Simulation summary

* Heusler Co2HfSn (space group Fm-3m), gap: HSE06, wavelength: 365, period: 100, width: 30, height: 180: r2SCAN, with independent particles film refractive index at 365 nm 3.95, imaginary part of the film's refractive index at 365 nm 2.84
* rock salt lanthanum monoselenide (space group No. 225), gap: HSE06, wavelength: 365, period: 100, width: 30, height: 150: PBEsol, with independent particles film refractive index at 365 nm 2.28, imaginary part of the film's refractive index at 365 nm 0.46
* LaZn9Al2 (space group I41/amd), gap: HSE06, wavelength: 365, period: 100, width: 30, height: 150: r2SCAN, with independent particles film refractive index at 365 nm 1.87, imaginary part of the film's refractive index at 365 nm 3.96
* InHgLu (space group No. 186), gap: HSE06, wavelength: 365, period: 100, width: 30, height: 150: PBEsol, with independent particles film refractive index at 365 nm 2.47, imaginary part of the film's refractive index at 365 nm 3.59
* Pd4Ti3 (space group No. 148), gap: HSE06, wavelength: 365, period: 100, width: 30, height: 200: r2SCAN, with independent particles film refractive index at 365 nm 3.43, imaginary part of the film's refractive index at 365 nm 2.66
* MnP-type vanadium monoarsenide, gap: HSE06, wavelength: 365, period: 100, width: 30, height: 150: PBEsol, with independent particles film refractive index at 365 nm 3.33, imaginary part of the film's refractive index at 365 nm 2.16
* CuV2 (space group No. 139), gap: HSE06, wavelength: 365, period: 100, width: 30, height: 150: r2SCAN, with independent particles film refractive index at 365 nm 2.63, imaginary part of the film's refractive index at 365 nm 3.25
* rock salt scandium monobismuthide (space group No. 225), gap: HSE06, wavelength: 365, period: 100, width: 30, height: 150: PBEsol, with independent particles film refractive index at 365 nm 2.41, imaginary part of the film's refractive index at 365 nm 2.99
* lutetium cobalt oxide perovskite, gap: G0W0, wavelength: 365, period: 100, width: 30, height: 150: r2SCAN with the gap of G₀W₀@r2SCAN, with independent particles film refractive index at 365 nm 2.43, imaginary part of the film's refractive index at 365 nm 0.88
* MgAl2GeN4 (space group Pmn21), gap: G0W0, wavelength: 365, pitch: 164, height: 292: r2SCAN with the gap of G₀W₀@r2SCAN, with independent particles film refractive index at 365 nm 2.09, imaginary part of the film's refractive index at 365 nm 0.00
* GaMg6Ge2 (space group No. 71), gap: HSE06, wavelength: 365, period: 100, width: 30, height: 150: PBEsol, with independent particles film refractive index at 365 nm 1.95, imaginary part of the film's refractive index at 365 nm 4.00
* Cu2HfGa (space group P63/mmc), gap: HSE06, wavelength: 365, period: 100, width: 30, height: 150: PBEsol, with independent particles film refractive index at 365 nm 2.90, imaginary part of the film's refractive index at 365 nm 2.82
* ZnSc2Y (space group No. 62), gap: HSE06, wavelength: 365, period: 100, width: 30, height: 150: r2SCAN, with independent particles film refractive index at 365 nm 1.84, imaginary part of the film's refractive index at 365 nm 2.11
* TlMgEr (space group No. 189), gap: HSE06, wavelength: 365, period: 40, width: 12, height: 150: r2SCAN, with independent particles film refractive index at 365 nm 1.94, imaginary part of the film's refractive index at 365 nm 2.97
* Zn2SrSb2 (space group No. 164), gap: HSE06, wavelength: 365, period: 100, width: 30, height: 200: r2SCAN, with independent particles film refractive index at 365 nm 3.46, imaginary part of the film's refractive index at 365 nm 2.96
* Al3Mg9Sr (space group No. 12), gap: HSE06, wavelength: 365, period: 100, width: 30, height: 150: PBEsol, with independent particles film refractive index at 365 nm 0.57, imaginary part of the film's refractive index at 365 nm 3.22
* InAuTi6 (space group No. 200), gap: HSE06, wavelength: 365, period: 100, width: 30, height: 150: PBEsol, with independent particles film refractive index at 365 nm 2.11, imaginary part of the film's refractive index at 365 nm 2.47
* Ir3NdBa4O12 (space group No. 12), gap: own, wavelength: 365, period: 100, width: 30, height: 150: r2SCAN with the gap of VASP's r2SCAN, with independent particles film refractive index at 365 nm 2.22, imaginary part of the film's refractive index at 365 nm 0.32
* Mo2As3P (space group Cm), gap: HSE06, wavelength: 365, period: 100, width: 30, height: 150: PBEsol, with independent particles film refractive index at 365 nm 4.47, imaginary part of the film's refractive index at 365 nm 2.84